Calculated properties

According to r2SCAN+rVV10, atomic H adsorbed on hydroxylated tetragonal SrTiO3(001), SrO-ended, with 3.3 OH that bridge two Sr and 3.3 lattice OH per nm² (adsorbate surface density 0.83 × 10¹⁸ m⁻²) (remark: the program warned about an electronic state; a self-trapped state could be lower; the gap nearly closes, so it's sensitive to the cell and method; the real surface's reconstruction is left out; the surface is metastable, as it has a lower form) has a shortest H-O bond length between adsorbate and surface of 0.98 Å.
At the r2SCAN+rVV10 level, atomic H adsorbed on bare rutile GeO₂(110) (adsorbate surface density 0.93 × 10¹⁸ m⁻²) (remark: a self-trapped state could be lower; the gap nearly closes, so it's sensitive to the cell and method) shows a shortest H-O bond length between adsorbate and surface of 0.96 Å.
According to r2SCAN+rVV10, adsorbed atomic H on clean monoclinic ZrO₂(1̄11) (adsorbate surface density 0.75 × 10¹⁸ m⁻²) (remark: a self-trapped state could be lower; the gap nearly closes, so it's sensitive to the cell and method) has a shortest H-O bond length between adsorbate and surface of 0.96 Å.
At the vdW-DF2 level, atomic H adsorbed on bare RuO2(110) (coverage 0.85 per nm²) shows a shortest H-O bond length between adsorbate and surface of 0.97 Å.
At the r2SCAN+rVV10 level, HBr adsorbed on hydroxylated wurtzite ZnO(10-10), with 3.0 terminal OH, 3.0 bridging OH and 3.0 H2O per nm² (coverage 0.75 per nm², reacted: split into Br (unbound) and H (on O), 1 Br-H bond opened) shows a shortest H-O bond length between adsorbate and surface of 1.00 Å and an O-H(surf)···Br hydrogen bond length (shortest, H···Br) of 2.09 Å.